Simulation summary

| crystal | system | functional | min. Zn-Si interatomic distance, d<sub>min</sub> [Å] | min. Zn-Ti interatomic distance, d<sub>min</sub> [Å] | Bader charge on the zinc solute [e] | grain boundary expansion relative to the clean boundary, measured along the boundary normal [Å] |
|---|---|---|---|---|---|---|
| substitutional Zn (on Ti) at the (011) twin interface in Strukturbericht C54 TiSi<sub>2</sub> | areal solute density 3.53 atoms/nm², lattice parameters ordered a < b < c | r²SCAN | 2.69 | 3.00 | 0.34 | 0.02 |